Simulation summary

We ran Boltzmann equation in PET-MAD, on a structure that the potential relaxed and DFT didn't on orthorhombic MgSiN2 [Pna21, no. 33] (temperature: 300, grain: 1000) and found that its κl,avg (grain size 1000 nm, 300 K, MLIP-BTE) is 39.65 W/(m·K).